SOGGA predicts that Sr2H3Br in P-3m1 (remark: doubtful) has an optical anisotropy Δn (ne − no) of -0.121.

LDA predicts that PbCdBr2I2 in C2/m has a bulk elastic modulus of 18 GPa.

PBEsol gives K2Li2SnTe4 in Fmm2 ((001) biaxial strain, ε = +1.2%) a calculated energy band gap of 0.98 eV.

HSE06 gives CdSnO3 in Cmcm (remark: without LO-TO splitting) an ω_max(Γ) of 679 cm-1.

PBEsol gives ZrPdAgSn in F-43m an electronic DOS in a window of about ±0.2 eV centered on the Fermi energy of 0.376 states/eV per atom, a mean Fermi velocity ⟨vF⟩ of 6.182 10⁵ m/s, an elastic stiffness coefficient c11 of 139.4 GPa, an elastic stiffness coefficient c12 of 139.1 GPa and an elastic stiffness coefficient c44 of 63.29 GPa.

rVV10 gives YTiO in P4/nmm (lattice fixed to that of ScTiO) a calculated energy band gap of 0.00 eV.

PET-OMAD-S+D3(BJ) (machine-learned potential) predicts that Ba4TeS3 in Pm-3m has a formation energy referenced to the Fm-3m phases of BaTe and BaS of 73.70 meV per atom.

HSE06 gives CuSnAs in P63mc (remark: without LO-TO splitting) an ω_max(Γ) of 220 cm-1.

PBEsol gives AgCuAl2 in Pmm2 (lattice fixed to that of AgCuZn2) an e-ph coupling constant of 0.214 and a 300 K electron mean free path of 22.20 nm.

r²SCAN+rVV10 gives ZrSe2 in R-3m a volume per atom of 26.3 A^3/atom.

LDA gives YScInN3 in I4mm a directionally averaged hole effective mass (harmonic mean) of 0.376 m_0.

LDA gives Ga2SeI4 in I4/mmm an effective mass of electrons of 0.28 m_0.

WC gives CaAl2Te4 in P4/nbm a directionally averaged hole effective mass (harmonic mean) of 0.451 m_0.

PET-OMat-S (machine-learned potential) gives BeCu2BrCl3 in Cm (-1.6% biaxial strain in the (010) plane) a lowest ω_opt(Γ) (< 0 if imaginary) of 49.66 cm-1.

r²SCAN+D3(BJ) predicts that Cs2LiAlF6 in P-3m1 (lattice fixed to that of Cs2LiRhF6) has a lowest ω_opt(Γ) (< 0 if imaginary) of 45.65 cm-1, an average high-frequency dielectric constant of 2.097, a n∞ (orientational average) of 1.448 and an optical anisotropy Δn (ne − no) of -0.012.

r2SCAN gives ZnRhF6 in R-3 a cell parameter a of 4.979 Å, a c-axis lattice parameter of 13.66 Å, a ρ_calc of 4.795 g/cm^3 and a mean nearest-neighbour distance of 1.931 Å.

PBEsol gives InHgBi2As2 in Pm a ρ_calc of 9.309 g/cm^3, a mean nearest-neighbour distance of 2.860 Å, a cell parameter a of 5.482 Å, a cell length b of 4.088 Å, a c-axis lattice parameter of 7.030 Å and a conventional unit cell angle β of 90.92 degrees.

MACE-MPA-0 (machine-learned potential) predicts that Y2HfTiN2O4 in C2 has a volume per atom of 12.6 A^3/atom.

AM05 gives ZnInGaSe2STe in P1 (remark: doubtful: it includes the strain energy of another functional's geometry) a formation energy of -0.53 eV per atom.

ωB97X predicts that BeHgZnS3 in Imm2 ((100) biaxial strain, ε = -0.75%) has a calculated Eg^dir of 7.185 eV.

PBEsol predicts that MgGa2Se4 in P-42m (remark: without LO-TO splitting) has an ω_max(Γ) of 298 cm-1.

PET-OMat-S (machine-learned potential) gives Ni3Sn4 in C2/m (under 5 GPa pressure) (remark: without LO-TO splitting) an ω_max(Γ) of 264 cm-1.

PBEsol predicts that WN in Cm has an electronic DOS in a window of about ±0.2 eV centered on the Fermi energy of 0.131 states/eV per atom and a (ρλ)_avg over directions of 41.45 10⁻¹⁶ Ω m².

LDA predicts that Y3RhZn2 in P4/mmm has an electronic DOS in a window of about ±0.2 eV centered on the Fermi energy of 0.757 states/eV per atom.

optPBE-vdW gives SrPb5S6 in C2/m (remark: doubtful) a directionally averaged hole effective mass (harmonic mean) of 0.405 m_0.

RPA@r²SCAN predicts that VTaP2 in P-3m1 has a formation energy of -0.87 eV per atom.

PET-MAD-S 1.6 (machine-learned potential) predicts that Sc2Pd2AgAu in Amm2 has a Hill shear modulus of 39.90 GPa, a polycrystalline Young's modulus (Hill) of 106.4 GPa, a polycrystalline Poisson's ratio ν (Hill average) of 0.333, a longitudinal wave speed cL in a polycrystal of 4.086 km/s, a transverse wave speed cT in a polycrystalline solid of 2.043 km/s and a Debye temperature derived from elastic moduli of 262.4 K.

QSGW gives SrAl2S4 in I422 ((110) biaxial strain, ε = -0.8%) a calculated energy band gap of 6.02 eV.

PBEsol+D3(BJ) gives Si3H12GaN in R3m (remark: doubtful: it includes the strain energy of another functional's geometry) a formation energy of -0.08 eV per atom.

PBEsol predicts that Cd2Zn2SeTe3 in P-4m2 has a Debye temperature derived from elastic moduli of 190.4 K.

LDA gives beta-Be3N2 a lowest ω_opt(Γ) (< 0 if imaginary) of 236.5 cm-1, an average high-frequency dielectric constant of 4.762, a n∞ (orientational average) of 2.182 and an optical anisotropy Δn (ne − no) of 0.210.

MACE-MPA-0+D3(BJ) (machine-learned potential) gives AcAgOS in P4/nmm an elastic stiffness coefficient c11 of 161.6 GPa, an elastic stiffness coefficient c12 of 54.09 GPa, an elastic stiffness coefficient c13 of 61.80 GPa, an elastic stiffness coefficient c33 of 98.92 GPa and an elastic stiffness coefficient c44 of 41.26 GPa.